Calculated properties

HISS run on orthorhombic CrMo6Ta [Cmmm] finished: computed energy band gap = 0.00 eV
LDA run on tetragonal C4HfPTi4 [I4/mmm], keeping the HfZr4C4P lattice finished: average DOS within approximately ±0.2 eV of the Fermi level = 0.257 states/eV per atom
BEEF-vdW run on monoclinic Co4RhRu [C2/m] finished: net spin moment = 1.41 μB/atom
vdW-DF3-opt2 run on ZrTiSe4 [P2/m] finished: average DOS within approximately ±0.2 eV of the Fermi level = 0.223 states/eV per atom
r2SCAN run on tetragonal gallium sesquisulfide (Ga2S3) [I41md], uniaxial strain ε = +1% along [001] finished: effective mass of electrons = 0.31 mₑ
r2SCAN run on monoclinic Co2GeMoSi2Ti3 [Pm] finished: cell length a = 6.340 Å, length of lattice vector b = 3.449 Å, unit cell dimension c = 6.358 Å, crystal density = 6.550 g/cm3, mean nearest-neighbour distance = 2.419 Å
BEEF-vdW run on cubic H6MnNaPb [F-43m] finished: ΔEf = 0.14 eV per atom
GW (G0W0@HSE06) run on orthorhombic ordered Cd0.5Zn0.5Se0.875Te0.125 [Pmm2], [001]–[100] shear strain: +1.5% finished: computed lowest direct bandgap = 1.780 eV
PBEsol run on Fe3Al [Fm-3m], -1.2% uniaxial strain along [111] finished: average DOS within approximately ±0.2 eV of the Fermi level = 0.896 states/eV per atom, average vF = 2.347 10⁵ m/s, spin polarisation in the vicinity of the Fermi level = -32.20 %, largest local spin magnetic moment μ_spin = 2.291 Bohr magnetons, magnetocrystalline anisotropy energy (positive for an easy axis) = -0.015 meV per atom, magnetocrystalline anisotropy energy density (positive for an easy axis) = -0.208 MJ/m³; vs experiment: unstrained Fe3Al (Fe3Al-type ordered, Fm-3m): magnetic anisotropy constant -0.019 MJ/m³ (80 K, K1, annealed, ordered); unstrained Fe3Al (Fm-3m): ordered moment 2.2 μB (for Fe, Fe site with eight Fe neighbours)
LDA run on In5Ga3S8 [P3m1] finished: computed lowest direct bandgap = 0.755 eV
PBEsol run on MoIr [Pnma] finished: ΔEf = -0.31 eV per atom
r2SCAN+D3(BJ) run on triclinic C6H7FO3 [P1] finished: ΔEf = -0.40 eV per atom
HSE06+D3 run on tetragonal carbon disulphide (CS2) [P42/mnm] finished: computed lowest direct bandgap = 4.069 eV
LDA run on alpha-O4Sr2V [I4/mmm], -1.5% (100) biaxial strain, out-of-plane dimension fixed finished: net spin moment = 0.11 μB/atom
r2SCAN run on orthorhombic manganese tetraboride (MnB4) [Immm], under biaxial strain of +1.5% in the (001) plane finished: computed energy band gap = 0.00 eV
r2SCAN run on stannite-type CuMn2InSe4 [I-42m], +0.5% uniaxial strain along [110] finished: cell volume per atom = 24.7 Å³ per atom
PBEsol run on SrTiNiAs2 [I-4m2], on the lattice of SrVNiAs2 finished: mean nearest-neighbour distance = 2.595 Å, mean distance between the titanium site and the 4 closest atoms = 2.438 Å
PBEsol run on orthorhombic As2Ga2InP [Imm2] finished: computed lowest direct bandgap = 0.446 eV
PBEsol+DMFT run on Ca2Ti2As2OCl2 [I4/mmm], +1.5% biaxial strain in the (001) plane finished: maximum dynamically screened moment of a d shell in the paramagnetic state = 0.370 Bohr magnetons, max. instantaneous d moment = 1.503 Bohr magnetons, quasiparticle mass renormalisation = 1.468
r2SCAN run on trigonal diiron silicide (Fe2Si) [P-3m1] finished: average DOS within approximately ±0.2 eV of the Fermi level = 0.367 states/eV per atom, spin polarisation in the vicinity of the Fermi level = 66.29 %, largest local spin magnetic moment μ_spin = 2.755 Bohr magnetons
HSE06+D3 run on monoclinic C10H10Br6IN2P [C2/m], under an applied pressure of 3 GPa finished: cell length a = 13.20 Å, length of lattice vector b = 6.598 Å, unit cell dimension c = 9.634 Å, crystal density = 3.176 g/cm3, mean nearest-neighbour distance = 1.424 Å, d_min(Br–first shell) = 2.307 Å
PBE0 run on rhombohedral BaNiO8S2 [R-3], keeping the BaNiSe2O8 lattice finished: net spin moment = 0.17 μB/atom
PET-OMat-S (machine-learned potential) run on monoclinic ClNi2PSb2 [P21] finished: cell volume per atom = 18.3 Å³ per atom
PET-OMat-S (machine-learned potential) run on tetragonal Al3Co2 [I4/mmm] (remark: without LO-TO splitting) finished: highest-frequency Γ mode without LO–TO splitting = 395 1/cm